DFT results

Compound; Space group; Method; Result
tetragonal CsSrBr2Cl; P4/mbm, #127; r2SCAN+rVV10 shifted to the HSE06 gap; "direct optical absorption onset E_onset at 1 μm⁻¹ 5.97 eV; computed absorption onset relative to the band gap 0.09 eV; direct optical absorption onset E_onset at 10 μm⁻¹ 6.83 eV; optical absorption coefficient for vertical transitions at a wavelength of 589 nm 0.00 per μm; ideal solar cell efficiency for a 0.5 μm thick absorber with direct absorption only 0.0 %"
LaAu3; P63/mmc; HSE06; computed band gap 0.00 eV
KCoTeO6; P312; r2SCAN+U; "average partial charge on potassium by Bader partitioning 0.90 e; average partial charge on cobalt by Bader partitioning 1.78 e; average partial charge on tellurium by Bader partitioning 3.38 e; average partial charge on oxygen by Bader partitioning -1.01 e"
monoclinic RbCu2I2Br; P2_1/m, #11; r2SCAN+rVV10; "NN Cu–Br separation 2.49 Å; NN Cu–I separation 2.62 Å; NN Rb–Br separation 3.49 Å"
tetragonal BaAg6Bi2; P4/mmm, #123; r2SCAN+rVV10; "shear modulus 16.3 GPa; elastic modulus 44.8 GPa; lateral contraction ratio ν 0.37; density ρ 9.24 g/cc; hydrostatic bulk modulus 58.1 GPa; AU 2.3"
trigonal CoNi3Cu2; P-3m1, #164; r2SCAN; "NN Co–Ni separation 2.43 Å; minimum Cu–Cu interatomic distance 2.48 Å"
orthorhombic Mg3Ir8B6; Fmmm, #69; r2SCAN; "L* 74; CIE a* 3; colour coordinate b* 2; chroma (C*ab) 3"
LaMg3Ni8; R3m; r2SCAN; "minimum Ni–Ni interatomic distance 2.39 Å; NN Mg–Ni separation 2.71 Å; NN La–Ni separation 2.86 Å"
tetragonal Y2Ni3RuSi4; P-4m2, #115; r2SCAN; "Im ε_inter at ħω = 0.5 eV 55; Im ε_inter at ħω = 0.75 eV 49; Im ε_inter at ħω = 1 eV 32; Im ε_inter at ħω = 1.25 eV 24; Im ε_inter at ħω = 1.5 eV 22; Im ε_inter at ħω = 2 eV 15"
NbCo2Ni; R-3m; r2SCAN; "relative change in magnetic moment per unit volumetric strain, (dM/M)/(dV/V) 3.20; hydrostatic bulk modulus 228 GPa"
tetragonal FrAmTe4; P4/nbm, #125; r2SCAN+rVV10; net spin moment 0.00 μB per atom
hexagonal MnCoGe; P-62m, #189; r2SCAN; "relative change in magnetic moment per unit volumetric strain, (dM/M)/(dV/V) 0.78; hydrostatic bulk modulus 136 GPa"
ZrSnSe2; R-3m; r2SCAN+rVV10; "Re εr at 633 nm wavelength 0.79; imaginary dielectric function ε2(633 nm) 13"
cubic GaV4Te8; F-43m, #216; r2SCAN+rVV10; "NN Ga–Te separation 2.62 Å; NN V–Te separation 2.67 Å"
Sr2NiCu3Sb4; P-4m2; r2SCAN; average imaginary part of the interband relative permittivity (800–2500 nm) 27
orthorhombic Al5Si; Cmmm, #65; r2SCAN; electronic density of states at the Fermi level N(EF) 0.36 per eV per atom
tetragonal Ba2PdAg3Bi4; P-4m2, #115; r2SCAN+rVV10; "average partial charge on barium by Bader partitioning 1.30 e; average partial charge on palladium by Bader partitioning -0.55 e; average partial charge on silver by Bader partitioning -0.32 e; average partial charge on bismuth by Bader partitioning -0.28 e"
rhombohedral Bi2ZnPdO6; R3, #146; r2SCAN; ΔHf -1.10 eV per atom
rhombohedral Li3Pa3ZrSe8; R-3m, #166; r2SCAN; "Bader volume averaged over Li sites 4.0 Å^3; Bader volume averaged over Pa sites 22.0 Å^3; Bader volume averaged over Zr sites 14.7 Å^3; Bader volume averaged over Se sites 34.5 Å^3"
triclinic C10H10Cl3MnN2O; P-1, #2; r2SCAN+rVV10; ΔHf -0.35 eV per atom
tetragonal Sr2Ir2GaSi; P4mm, #99; r2SCAN; N(EF) with SOC 0.47 per eV per atom
LaGeSb; Cmcm; r2SCAN+rVV10; ρ × λ (worst axis) 116 ×10⁻¹⁶ Ω m²
orthorhombic LaRuSn; Pnma, #62; r2SCAN; "number of electrons in occupied 5s states per Sn atom 1.3; normalized first moment of the occupied Sn 5s projected density of states about EF -7.55 eV; number of electrons in occupied 5p states per Sn atom 2.6; normalized first moment of the occupied Sn 5p projected density of states about EF -2.61 eV"
MgGaAlGe; Pm; r2SCAN; "Re εr at 633 nm wavelength -8.8; imaginary dielectric function ε2(633 nm) 54"